monoclinic fergusonite LuNbO4, Br_O (4-fold site), sublattice concentration 1/16 by HSE06 hybrid DFT → cell length a 7.177 angstrom, unit-cell parameter b 10.99 angstrom, length of lattice vector c 5.157 angstrom, average distance from the dopant atom to the nearest neighboring atom 2.694 angstrom, relative change in volume per atom 6.928 %